## (100)-oriented Cu₂Ge₂Sr surface (space group I4/mmm), d_slab = 4.2 Å
DFT-PBE results
remark: doubtful
DOS near EF (about ±0.2 eV): 0.588 states/eV per atom

## (001)-oriented beta-Sn surface (space group I4₁/amd), d_slab = 11.1 Å
r2SCAN+rVV10 results
remark: doubtful
DOS near EF (about ±0.2 eV): 0.423 states/eV per atom

## (001)-oriented CoFe surface (space group P2/c), d_slab = 8.0 Å
DFT (r2SCAN) results
DOS near EF (about ±0.2 eV): 0.629 states/eV per atom
spin polarization around the Fermi energy: -61.71 %
maximum site-projected spin moment: 3.032 μB

## MoCrC2 (space group P-3m1)
DFT (r2SCAN) results
DOS near EF (about ±0.2 eV): 0.423 states/eV per atom
Fermi-surface average of vF: 3.106 10⁵ m/s

## (001)-oriented Fe₂MnNi₃ surface (space group P2/m), d_slab = 6.1 Å
WC results
DOS near EF (about ±0.2 eV): 1.190 states/eV per atom
spin polarization around the Fermi energy: -31.97 %
maximum site-projected spin moment: 2.807 μB

## (100)-oriented MoNb surface (space group Cmmm), d_slab = 11.3 Å
DFT-PBE results
DOS near EF (about ±0.2 eV): 1.290 states/eV per atom

## (010)-oriented Pt₃S₂Se₄ surface (space group Cm), d_slab = 7.4 Å
DFT-PBE results
DOS near EF (about ±0.2 eV): 0.516 states/eV per atom

## TiTaNbC3 (space group I4mm), (110) surface, 6.7 Å film
r2SCAN+rVV10 results
DOS near EF (about ±0.2 eV): 0.236 states/eV per atom

## (11-20)-oriented COV₂ surface (space group R-3m), d_slab = 5.9 Å
DFT-PBE results
DOS near EF (about ±0.2 eV): 0.688 states/eV per atom

## (100)-oriented CoMo₂S₄ surface (space group C2/m), d_slab = 11.3 Å
DFT (LDA) results
DOS near EF (about ±0.2 eV): 0.627 states/eV per atom

## (110)-oriented Al₂NiRh surface (space group P4/mmm), d_slab = 4.2 Å
DFT-PBE results
DOS near EF (about ±0.2 eV): 0.571 states/eV per atom

## (100)-oriented AlIn₆ surface (space group C2/m), d_slab = 5.8 Å
rev-vdW-DF2 results
DOS near EF (about ±0.2 eV): 0.531 states/eV per atom

## VW2Si6 (space group Fmmm), (001) surface, 6.8 Å film
DFT-PBE results
DOS near EF (about ±0.2 eV): 0.740 states/eV per atom

## (010)-oriented Nb₃Si₈W surface (space group Immm), d_slab = 8.1 Å
DFT-PBE results
DOS near EF (about ±0.2 eV): 0.448 states/eV per atom

## PdAuSn8 (space group C222), (010) surface, 5.9 Å film
DFT-PBEsol results
remark: doubtful
DOS near EF (about ±0.2 eV): 0.181 states/eV per atom

## (110)-oriented ordered Hf₀.₅Ti₀.₅Si₂ surface (space group F222), d_slab = 8.5 Å
PW91 results
DOS near EF (about ±0.2 eV): 0.614 states/eV per atom

## Sc2Pt3Si2 (space group Pbam), (010) surface, 13.0 Å film
DFT (r2SCAN) results
DOS near EF (about ±0.2 eV): 0.383 states/eV per atom

## (100)-oriented AuCa₃ surface (space group Pnma), d_slab = 11.7 Å
DFT (r2SCAN) results
DOS near EF (about ±0.2 eV): 0.793 states/eV per atom

## (11-20)-oriented N₂TaW surface (space group P3m1), d_slab = 7.6 Å
DFT-PBEsol results
DOS near EF (about ±0.2 eV): 0.447 states/eV per atom

## AlZr₃, thin (0001)-oriented layer, roughly 10 Å in thickness, outermost Zr sites occupied by Hf
DFT (r2SCAN) results
DOS near EF (about ±0.2 eV): 1.321 states/eV per atom

## FeO (space group P42/mmc), (101) surface, 7.3 Å film
DFT-PBEsol results
remark: not the ground state
DOS near EF (about ±0.2 eV): 0.826 states/eV per atom
spin polarization around the Fermi energy: -77.12 %
maximum site-projected spin moment: 3.178 μB

## (110)-oriented GeSiW surface (space group I4mm), d_slab = 4.6 Å
DFT-PBE results
remark: doubtful
DOS near EF (about ±0.2 eV): 0.880 states/eV per atom

## Ca2SnGe (space group Amm2)
DFT-PBEsol results
DOS near EF (about ±0.2 eV): 0.499 states/eV per atom
Fermi-surface average of vF: 4.051 10⁵ m/s

## L12 TiZn3 (space group Pm-3m), (111) surface, 4.5 Å film
DFT-PBEsol results
remark: doubtful
DOS near EF (about ±0.2 eV): 0.654 states/eV per atom

## (110)-oriented Bi₂Ni₃Sn₂ surface (space group C2/m), d_slab = 11.6 Å
DFT (LDA) results
DOS near EF (about ±0.2 eV): 0.485 states/eV per atom

## (010)-oriented Ge₂TaTi surface (space group Amm2), d_slab = 8.9 Å
DFT (LDA) results
DOS near EF (about ±0.2 eV): 0.788 states/eV per atom

## Pt2Mo-type VNi2 (space group Immm)
DFT-PBEsol results
DOS near EF (about ±0.2 eV): 0.904 states/eV per atom
Fermi-surface average of vF: 3.321 10⁵ m/s

## (100)-oriented CoRuSi₂ surface (space group P2₁), d_slab = 13.8 Å
DFT-PBE results
DOS near EF (about ±0.2 eV): 0.504 states/eV per atom
spin polarization around the Fermi energy: -8.92 %
maximum site-projected spin moment: 0.655 μB

## Se (space group Pbam)
r2SCAN+D4 results
DOS near EF (about ±0.2 eV): 0.474 states/eV per atom

## (001)-oriented NbPS surface (space group Immm), d_slab = 6.0 Å
DFT-PBE results
DOS near EF (about ±0.2 eV): 0.472 states/eV per atom

## Ge₂Ta, thin (0001)-oriented layer, roughly 9 Å in thickness, outermost Ge sites occupied by Al
DFT-PBE results
DOS near EF (about ±0.2 eV): 0.629 states/eV per atom

## N₂NbV (space group P3m1)
DFT-PBEsol results
DOS near EF (about ±0.2 eV): 0.524 states/eV per atom
Fermi-surface average of vF: 2.739 10⁵ m/s
arithmetic mean of the Voigt and Reuss shear moduli: 40.70 GPa
E_Hill: 115.7 GPa
second-order elastic constant C11: 269.8 GPa
second-order elastic constant C12: 207.2 GPa